With LDA, we obtain for intermetallic CoNiSn2 (No. 25) (under uniaxial strain of +2.4% in the [100] direction) a near-Fermi-level density of states (DOS, window half-width ≈ 0.2 eV) of 0.662 states/eV per atom, a mean Fermi velocity ⟨vF⟩ of 2.794 10⁵ m/s, a spin polarization around the Fermi energy of -44.31 % and a highest spin moment of any atom of 0.300 μB. With PW91, we obtain for GaAlSb2 (gallium aluminum antimonide) (No. 156) a computed smallest direct gap of 0.204 eV. With PBEsol, we obtain for Zn10SSe8Te (No. 8) a minimum first-shell distance around Te of 2.563 Å and a first-shell Te bond distance (max.) of 2.592 Å. With PET-OMat-S (machine-learned potential), we obtain for Mg4STe3 (No. 115) ((001) in-plane biaxial strain of +0.75%) a lowest zone-centre optic mode frequency (negative when imaginary) of 44.66 cm-1.